{"formula": "BaHfP2O8", "sg": "C2/m, monoclinic", "xc": "HSE06 hybrid DFT", "mean distance from P to its 4 nearest neighbours [Å]": 1.529}
{"formula": "In4Nb2VPO16", "sg": "Imm2, orthorhombic", "xc": "HSE06 hybrid DFT", "mean distance from P to its 4 nearest neighbours [Å]": 1.552}
{"formula": "Ba2V2Ni2As3P", "sg": "C2", "xc": "r2SCAN meta-GGA", "mean distance from P to its 4 nearest neighbours [Å]": 2.307, "mean distance from As to its 4 nearest neighbours [Å]": 2.422}
{"formula": "Ga6NSb2PAs2", "sg": "Pm, monoclinic", "xc": "r2SCAN meta-GGA", "mean distance from P to its 4 nearest neighbours [Å]": 2.398, "mean distance from Sb to its 4 nearest neighbours [Å]": 2.568}
{"formula": "Li2H8AsPC2O6", "sg": "P21", "xc": "HSE06+D3", "mean distance from P to its 4 nearest neighbours [Å]": 1.595, "mean distance from As to its 4 nearest neighbours [Å]": 1.746}
{"formula": "Ga2Al2B2As5P", "sg": "C2, monoclinic", "xc": "HSE06 hybrid DFT", "mean distance from P to its 4 nearest neighbours [Å]": 2.219, "mean distance from As to its 4 nearest neighbours [Å]": 2.342}